Formula & Symmetry & Case & Functional & Result \\
\hline
cubic Zn₃CuO₄ & Pm3̄m & - & DFT (PBEsol) & formation energy from the elements -1.2 eV atom⁻¹ \\
cubic Yb₂RuH₆ & Fm3̄m & Heᵢ[0] center, pure-element reservoirs, 36-atom supercell & PET-OMat-S+D3(BJ) (machine-learned potential) & formation enthalpy 1.1 eV \\
triclinic ordered Sn₀.₁₂₅Ge₀.₃₁₂₅Si₀.₅₆₂₅ & P1 & v_{Si}[0] center (site 2 of 9), pure-element reservoirs, 32-atom supercell & DFT (r2SCAN) & formation enthalpy 2.0 eV \\
rhombohedral Zn₂Al₃MnS₈ & R3̄m & - & DFT (r2SCAN) & mean atomic volume 18 A^3/atom \\